Computed values

1. trigonal Ru-Ni-Co compound RuNi₂Co₃ (P3m1), constrained to the RuRh₂Co₃ lattice: DFT-PBE calculated band gap Eg 0.00 eV
2. orthorhombic Sn₂SiGeO₈ (Cmmm), under 8 GPa pressure: DFT (LDA) calculated band gap Eg 1.56 eV